Simulation summary

We ran r2SCAN+rVV10 on the cesium rubidium neptunium bromide CsRbNpBr6 (P-31c, no. 163) and found that its shortest Np–Br bond length is 2.76 Å, its shortest Rb–Br bond length is 3.42 Å and its shortest Cs–Br bond length is 3.65 Å.